Q: What does r2SCAN give for elpasolite Cs2NaScF6?
A: The electronic contribution to the dielectric constant from r2SCAN is 2.32.

Task: estimate the r2SCAN result for GdTaB4 (P6/mmm).
Answer: calculated band gap Eg 0.00 eV

Task: estimate the G0W0 from r²SCAN result for Cl4 K3 Mg2 P1 (R-3m, #166).
Answer: calculated difference between the direct and fundamental G0W0 band gaps without excitonic effects 0.11 eV

Task: estimate the PBE result for As3 Ba1 Pd4 Rh1 (Cmcm, #63).
Answer: volume 19.1 Å3/atom

Q: What does PBE give for La1 Sn1 Te1 (I4/mmm, #139)?
A: The volume is 31.6 Å3/atom.

Q: What does r²SCAN+rVV10 give for Ac1 Cu1 O2 (R-3m, #166)?
A: The calculated Eg^dir is 2.54 eV.

Task: estimate the r²SCAN+rVV10 result for P1 S3 Tl1 (Immm, #71).
Answer: ρ 4.54 g/cm^3, energy above the lowest-energy combination of other phases -47 meV atom⁻¹ and atomisation energy per atom 3.44 eV atom⁻¹

Q: What does PBE give for K2BeH4 (P-3m1)?
A: The magnetic moment is 0.00 Bohr magnetons per atom.

Task: estimate the HSE06 result for Al1 F5 K2 (P4/mmm, #123).
Answer: ΔEf -3.38 eV atom⁻¹

Task: estimate the r²SCAN+U result for Y2FeSnO7 (Imma).
Answer: largest atomic magnetic moment 3.63 μ_B, magnetic polarization J 0.35 T, abs((N_↑ − N_↓)/(N_↑ + N_↓)) at EF 100 % and energy change from FM to the most stable non-FM ordering 28 meV per magnetic atom

Q: What does rev-vdW-DF2 give for Br6 Ge1 Rb2 (Fm-3m, #225)?
A: The magnetic moment is 0.00 Bohr magnetons per atom.

Q: What does PBE give for dolerophanite (Cu2O(SO4))?
A: The ΔEf is -0.90 eV atom⁻¹.
As measured, Cu2O(SO4) (C2/m) has a formation enthalpy of -927.6 kJ/mol, or -1.202 eV/atom (298 K).